With HSE06 on r2SCAN geometries, we obtain for an O atom (bonded to 1 In, 1 Ga and 1 Zn at 1.79 to 2.06 Å) in amorphous InGaZnO4 with a low mass density of 5.24 g cm⁻³ (melt-quench model no. 5, without defects) (remark: such values missed their lab check; a learned potential made the glass; the sign means little, as η is near 1) a C_Q (e²qQ/h) of ¹⁷O of -4.23 MHz.
Calculations on an O atom (bonded to 1 Ga and 3 Zn; 3.74 Å from the defect) at interstitial H (charge +1; as a hydroxyl; nearest metals Ga at 2.3 Å, Zn at 2.5 Å, In at 2.6 Å, In at 2.9 Å and Ga at 2.9 Å) in amorphous In-Ga-Zn oxide (In:Ga:Zn = 1:3:6) with DFT (r2SCAN) (remark: such values missed their lab check; a learned potential made the glass; the sign means little, as η is near 1) yield a C_Q (e²qQ/h) of ¹⁷O of 1.96 MHz and a quadrupole asymmetry parameter η of 0.92.
Calculations on an O atom (neighbours In at 2.15 Å (which has 5 O), In at 2.16 Å (5 O), In at 2.30 Å (6 O), In at 2.33 Å (6 O); 1.95 Å from the defect) at an O vacancy (charge +2; the missing O was bonded to 4 In; nearest metals In at 2.0 Å, In at 2.2 Å, In at 2.3 Å, In at 3.0 Å and Ga at 3.2 Å) in amorphous In-Ga mixed oxide with a molar In-to-Ga ratio of 3:1 with LAK on r2SCAN geometries (remark: such values missed their lab check; a learned potential made the glass) yield a C_Q (e²qQ/h) of ¹⁷O of -2.79 MHz and a quadrupole asymmetry parameter η of 0.61.
With DFT (r2SCAN), we obtain for an O atom (bonded to 2 In and 2 Zn; to 2 In and 1 Zn without the defect; 2.57 Å from the defect) at interstitial H (charge -1; as H on metal; nearest metals In at 1.9 Å, Zn at 1.9 Å, Zn at 3.0 Å, In at 3.1 Å and In at 3.3 Å) in amorphous mixed oxide of indium, gallium and zinc in the atomic proportions 5:1:6 (remark: such values missed their lab check; a learned potential made the glass; usually not the lowest form at this charge) a C_Q (e²qQ/h) of ¹⁷O of 3.45 MHz and a quadrupole asymmetry parameter η of 0.75.
With DFT (r2SCAN), we obtain for an O atom (bonded to 3 In at 2.05 to 2.21 Å) in amorphous mixed oxide of indium, gallium and zinc in the atomic proportions 10:1:1 (melt-quench model no. 3, without defects) (remark: such values missed their lab check; a learned potential made the glass) a C_Q (e²qQ/h) of ¹⁷O of 5.73 MHz and a quadrupole asymmetry parameter η of 0.86.
Calculations on an O atom (bonded to 2 Ga and 2 Zn; 3.59 Å from the defect) at an O vacancy (charge 0; the missing O was bonded to 2 In and 1 Ga; nearest metals In at 1.6 Å, Ga at 1.9 Å, In at 2.0 Å, Ga at 3.2 Å and Ga at 3.2 Å) in amorphous mixed oxide of indium, gallium and zinc in the atomic proportions 1:3:2 with DFT (r2SCAN) (remark: such values missed their lab check; a learned potential made the glass) yield a C_Q (e²qQ/h) of ¹⁷O of -2.18 MHz and a quadrupole asymmetry parameter η of 0.41.
With LAK on r2SCAN geometries, we obtain for an O atom (bonded to 3 Ga; 3.00 Å from the defect) at an O vacancy holding two H (charge +2; as one H on metal and a hydroxyl; the missing O was bonded to 1 In and 2 Ga; nearest metals Ga at 1.8 Å, In at 2.1 Å, Ga at 2.2 Å, In at 3.3 Å and Ga at 3.6 Å) in amorphous In-Ga mixed oxide with a molar In-to-Ga ratio of 1:2 (remark: such values missed their lab check; a learned potential made the glass; the structure isn't a minimum in HSE06) a C_Q (e²qQ/h) of ¹⁷O of 6.31 MHz.
With HSE06 on r2SCAN geometries, we obtain for an O atom (bonded to 2 In and 1 Ga; 3.38 Å from the defect) at interstitial H (charge -1; as a hydroxyl; nearest metals In at 2.4 Å, Ga at 2.5 Å, In at 2.5 Å, In at 2.7 Å and Ga at 3.0 Å) in amorphous In-Ga mixed oxide with a molar In-to-Ga ratio of 1:1 (remark: such values missed their lab check; a learned potential made the glass; metals trap two of the electrons, and in HSE06 such forms are almost never as stable as charge +1; includes a lasting rearrangement of the glass) a C_Q (e²qQ/h) of ¹⁷O of 5.18 MHz.
Calculations on an O atom (bonded to 2 In, 1 Ga and 1 Zn; 3.84 Å from the defect) at an O vacancy (charge 0; the missing O was bonded to 2 In and 1 Zn; nearest metals In at 2.0 Å, Zn at 2.1 Å, In at 2.6 Å, In at 2.7 Å and Ga at 3.4 Å) in amorphous mixed oxide of indium, gallium and zinc in the atomic proportions 3:1:1 with DFT (r2SCAN) (remark: such values missed their lab check; a learned potential made the glass; it may ionize in a larger cell) yield a C_Q (e²qQ/h) of ¹⁷O of -2.38 MHz and a quadrupole asymmetry parameter η of 0.57.
Calculations on an O atom (bonded to 1 Ga and 2 Zn; 3.10 Å from the defect) at an O vacancy (charge 0; the missing O was bonded to 1 Ga and 2 Zn; nearest metals Ga at 1.6 Å, Zn at 1.7 Å, Zn at 2.4 Å, Zn at 2.8 Å and Zn at 2.8 Å) in amorphous Ga-Zn oxide (Ga:Zn = 1:5) with DFT (r2SCAN) (remark: such values missed their lab check; a learned potential made the glass) yield a C_Q (e²qQ/h) of ¹⁷O of -4.16 MHz and a quadrupole asymmetry parameter η of 0.84.
Calculations on an O atom (of a hydroxyl; neighbours In at 2.10 Å (which has 5 O), In at 2.17 Å (5 O), In at 2.27 Å (6 O); H at 0.997 Å; 1.0 Å from the defect) at interstitial H (charge +1; as a hydroxyl; nearest metals In at 2.4 Å, In at 2.5 Å, Ga at 2.6 Å, In at 2.8 Å and In at 3.0 Å) in amorphous mixed oxide of indium, gallium and zinc in the atomic proportions 2:1:1 with HSE06 on r2SCAN geometries (remark: such values missed their lab check; a learned potential made the glass) yield a C_Q (e²qQ/h) of ¹⁷O of -4.80 MHz and a quadrupole asymmetry parameter η of 0.85.
With DFT (r2SCAN), we obtain for an O atom (bonded to 2 In and 3 Zn; 3.86 Å from the defect) at interstitial H (charge +1; as a hydroxyl; nearest metals Zn at 2.5 Å, In at 2.6 Å, Zn at 2.6 Å, Zn at 2.6 Å and Zn at 2.6 Å) in amorphous In-Zn mixed oxide with a molar In-to-Zn ratio of 1:3 (remark: such values missed their lab check; a learned potential made the glass) a C_Q (e²qQ/h) of ¹⁷O of -1.78 MHz and a quadrupole asymmetry parameter η of 0.17.
With LAK on r2SCAN geometries, we obtain for an O atom (bonded to 3 In and 1 Zn; 2.62 Å from the defect) at interstitial H (charge -1; as H on metal; nearest metals In at 1.8 Å, Zn at 1.9 Å, In at 2.5 Å, In at 2.8 Å and Zn at 2.8 Å) in amorphous In-Zn mixed oxide with a molar In-to-Zn ratio of 1:1 (remark: such values missed their lab check; a learned potential made the glass; usually not the lowest form at this charge) a C_Q (e²qQ/h) of ¹⁷O of 2.27 MHz.
With LAK on r2SCAN geometries, we obtain for an O atom (bonded to 3 In and 1 Zn; to 4 In without the defect; 3.77 Å from the defect) at an O vacancy holding one H (charge +1; as H on metal; the missing O was bonded to 2 In and 2 Zn; nearest metals Zn at 1.8 Å, In at 2.1 Å, In at 2.5 Å, Zn at 2.6 Å and In at 3.1 Å) in amorphous In-Ga-Zn oxide (In:Ga:Zn = 3:1:2) (remark: such values missed their lab check; a learned potential made the glass) a C_Q (e²qQ/h) of ¹⁷O of 3.98 MHz.
Calculations on an O atom (bonded to 3 Ga; 2.83 Å from the defect) at an O vacancy holding one H (charge -1; as H on metal; the missing O was bonded to 1 In, 2 Ga and 1 Zn; nearest metals Zn at 1.5 Å, Ga at 1.8 Å, Ga at 2.1 Å, Zn at 2.6 Å and In at 3.6 Å) in amorphous mixed oxide of indium, gallium and zinc in the atomic proportions 2:3:1 with DFT (r2SCAN) (remark: such values missed their lab check; a learned potential made the glass; metals trap two of the electrons, and in HSE06 such forms are almost never as stable as charge +1) yield a C_Q (e²qQ/h) of ¹⁷O of 5.11 MHz and a quadrupole asymmetry parameter η of 0.78.
With LAK on r2SCAN geometries, we obtain for an O atom (bonded to 3 In and 1 Zn at 1.96 to 2.41 Å) in amorphous mixed oxide of indium, gallium and zinc in the atomic proportions 5:1:3 (melt-quench model no. 4, without defects) (remark: such values missed their lab check; a learned potential made the glass) a C_Q (e²qQ/h) of ¹⁷O of 2.82 MHz.